{"compound": "fluorinated monoclinic HfO2(-111) surface (18.3 F/nm²)", "system": "Cl atom (bonded to Zr; one of 3 alike) of intact adsorbed ZrCl4, areal coverage of 0.76 per square nanometer", "method": "PBEsol ΔSCF on r2SCAN+rVV10 geometries", "remark": "its lab check passed, but had no case like this; the surface is metastable, as it has a lower form; partly dissociated, with a bond stretched by over 18%", "core-level Cl 2p3/2 binding energy (from the vacuum level of the adsorbate-free surface, calibrated to one measured line) [eV]": 204.66}